Computed values

gas-phase dissociative ionization e⁻ + Me2S → SMe⁺ + CH3 + 2 e⁻, parent molecule: dimethyl sulfide / B2GP-PLYP-D3(BJ)//ωB97X-D3(BJ) (remark: not checked against measurements) / minimum energy thermochemically required for the reaction at 0 K 12.12 eV
splitting of Co(CO)2(NO)* into Co(CO)(NO)* + CO* on the mixed aluminum/cobalt-terminated CoAl(110) surface / rev-vdW-DF2 (remark: this method missed its lab check) / forward activation barrier from the adsorbed reactant 0.30 eV
bcc Mo(110) / Nb-terminated A15 Nb3Al(001) junction, lowest layer listed first, 12 and 3 surface cells matched, strain within 2.6%, close-packed rows parallel / RPBE (remark: the same calculation in r2SCAN missed its lab check; an idealized interface) / Wa for Nb3Al over Mo 4.28 J/m²
the reaction MoOF4(g) + 2 H2O(g) → Mo(s) + 3/2 O2(g) + 4 HF(g) / ωB97M-V with measured sublimation enthalpies (remark: this method missed its lab check) / ΔrH(298 K) 6.98 eV
hydroxylated bixbyite In2O3(111) with 3.4 bridging OH/nm², reaction O-H* + ZnMe2 → O-ZnMe* + CH4 (first ligand exchange), in-plane supercell area 1.78 nm² / rev-vdW-DF2//r2SCAN+rVV10 (remark: r2SCAN+rVV10 missed its lab check on barriers) / reaction barrier starting from an intermediate, E_act 0.81 eV / ETS relative to separated reactants 0.00 eV / Ea,rev (from adsorbed products) 0.82 eV / ΔE‡_overall, largest rise from any state to a subsequent one, desorption step included 0.81 eV
clean RuAl(110), surface Ru atom (bonded to H, 6 Al and 4 Ru; level with the adsorbate-free surface's top heavy atom) beside reacted SiMe3(NHSiMe3) (split into C5H16NSi2 (on Ru) and CH3 (on Ru)), at a coverage of 1.00/nm² / PBEsol ΔSCF on r2SCAN+rVV10 geometries (remark: its lab check passed, but had no case like this; its calibration, in a metal, may not carry over; other products may be lower) / Ru 3d5/2 binding energy (referenced to the Fermi level, calibrated to one measured line) 278.54 eV
ordinary bond between two As atoms in the near-interface region of Al2O3 on (001)-oriented, As-terminated GaAs, 1.0 Å into the GaAs from interface 1, the upper As-terminated (001) face of GaAs against Al2O3, total charge 0, reaction: As-As + H2O → As-OH + H-As / r2SCAN (remark: one path at one site in one model; an end point may not be fully relaxed; more than one step, with one saddle converged; not checked against measurements) / energy of the transition state with respect to the neutral site plus free H2O 1.19 eV
CO2 adsorption on Si(100)-2×1 with a single H on each atom of every dimer, non-dissociative adsorption, θ = 0.85 nm⁻² / r2SCAN+rVV10 (remark: at best metastable, as a reacted form is lower in r2SCAN+rVV10) / d_min(C_ads···H_surf), nonbonded 2.72 Å / largest change in carbon-oxygen bond length on adsorption 0.002 Å
Sn_Nb at the 180° (11-20) DW in R3c-LiNbO3, Y-wall, charge state -1, defect site (0.5, 0.5, 0.5) in rhombohedral coordinates of the non-polar reference structure, 82 Å² wall area per defect / r2SCAN on r2SCAN+rVV10 geometries (remark: not checked against measurements; uncorrected for its images' field, which can attract the wall) / defect–wall interaction energy, with attraction counted as positive 0.168 eV / unsigned energy difference of the defect between the two domains 0.003 eV
inward migration of atomic oxygen at the (111) surface of iridium, 3 O adatoms per cell (5.2 per nm²), the least tightly bound one going from its lowest-energy adsorbed state to its lowest-energy absorbed state up to 2.15 Å deep, the rest staying on the surface / r2SCAN+rVV10 on rescaled rev-vdW-DF2 geometries (remark: not checked against measurements) / effective barrier for the overall process, ZPE not included 3.14 eV
AlCp adsorbed on Al-terminated Al3Ta(110) / rev-vdW-DF2 (remark: this method missed its lab check on binding energies) / harmonic-oscillator adsorption free energy at 10 Pa, 200 °C -0.19 eV / harmonic-oscillator adsorption free energy at 10 Pa, 300 °C 0.05 eV / harmonic-oscillator adsorption free energy at 10 Pa, 400 °C 0.30 eV
the gas-phase dissociation Rh(O)H2⁺ (rearranged) → Rh(O)H + H⁺ / ωB97M-V//ωB97X-D3(BJ) (remark: not checked against measurements) / dissociation energy D_0 7.39 eV